Compound	Space group	Case	Theory	Remark	Ionization potential (IP) [eV]
trigonal PtSSe	#164	freestanding sheet, layer count 1	r2SCAN+D3(BJ)	doubtful	5.90